| Crystal | Symmetry | Method | Result |
|---|---|---|---|
| Y2GeCl8 | C2/m | r²SCAN+rVV10 | hole density of states mass 4.8 m_e; effective density of valence states at 300 K 2.6e+20 per cm³; distance to the next valence band 1.02 eV |
| ScAlTe3 | Ama2 | r²SCAN+rVV10 | hole density of states mass 0.59 m_e; effective density of valence states at 300 K 1.1e+19 per cm³; distance to the next valence band 0.27 eV |
| MgV2Cl6 | C2/m | r²SCAN+U+rVV10 | hole density of states mass 9.0 m_e; effective density of valence states at 300 K 6.8e+20 per cm³; distance to the next valence band of its spin 0.00 eV |
| TbDyS2Cl2 | Pmm2 | r²SCAN+rVV10 | hole density of states mass 1.8 m_e; effective density of valence states at 300 K 6.1e+19 per cm³; distance to the next valence band 0.10 eV |
| InCl4 | C2/m | r²SCAN+rVV10 | hole density of states mass 15 m_e; effective density of valence states at 300 K 1.5e+21 per cm³; distance to the next valence band 0.01 eV |
| PbSnBr4 | P2/m | r²SCAN+rVV10 | hole density of states mass 2.2 m_e; effective density of valence states at 300 K 8.4e+19 per cm³; distance to the next valence band 0.60 eV |
| CeS3 | Cmcm | r²SCAN+rVV10 | hole density of states mass 3.5 m_e; effective density of valence states at 300 K 1.6e+20 per cm³; distance to the next valence band 0.28 eV |
| Tl2HgI2F2 | C2/m | r²SCAN+rVV10 | hole density of states mass 3.4 m_e; effective density of valence states at 300 K 1.6e+20 per cm³; distance to the next valence band 0.05 eV |
| GdSbBr6 | C2 | r²SCAN+rVV10 | hole density of states mass 3.2 m_e; effective density of valence states at 300 K 1.5e+20 per cm³; distance to the next valence band of its spin 0.74 eV; distance to the valence top of the other spin 0.01 eV |
| C10H9NO6Zn | P-1 | r²SCAN+rVV10 | hole density of states mass 12 m_e; effective density of valence states at 300 K 1e+21 per cm³; distance to the next valence band 0.11 eV |
| niobium oxytrifluoride | Aem2 | r²SCAN+rVV10 | hole density of states mass 4.6 m_e; effective density of valence states at 300 K 2.5e+20 per cm³; distance to the next valence band 0.22 eV |
| arsenic monosulfide | Pbcn | r²SCAN+rVV10 | hole density of states mass 1.4 m_e; effective density of valence states at 300 K 4.1e+19 per cm³; distance to the next valence band 0.00 eV |
| MgSbS2Cl | C2/m | r²SCAN+rVV10 | hole density of states mass 2.1 m_e; effective density of valence states at 300 K 7.5e+19 per cm³; distance to the next valence band 0.15 eV |
| ordered HgI1.5Cl0.5 | Pmm2 | r²SCAN+rVV10 | hole density of states mass 1.4 m_e; effective density of valence states at 300 K 4.1e+19 per cm³; distance to the next valence band 0.05 eV |
| HgIF | P2_1/m | r²SCAN+rVV10 | hole density of states mass 3.4 m_e; effective density of valence states at 300 K 1.6e+20 per cm³; distance to the next valence band 0.04 eV |
| neptunium trichloride | Cmcm | r²SCAN+rVV10 | hole density of states mass 13 m_e; effective density of valence states at 300 K 1.2e+21 per cm³; distance to the next valence band of its spin 0.01 eV |